First-principles data

Compound; Space group; System; Theory; Distance from Os to its nearest atom (on the site nearest the fault plane) [Å]; Distance from Os to its nearest atom (far from the fault) [Å]; Relaxation volume (far from the fault) [Å³]
Zr (zirconium); P6_3/mmc; Os_Zr at the (0001) I2 stacking fault; r2SCAN; 2.724; 2.684; -10.5